Compound & Space group & Method & Poisson's ratio (Voigt–Reuss–Hill average) & Aggregate compressional wave velocity VP [km/s] & Polycrystalline shear wave velocity [km/s] & Debye temperature ΘD from the average sound velocity [K] \\
\hline
cubic CdZrCu4 & #216 & PBEsol & 0.294 & 5.164 & 2.787 & 384.1 \\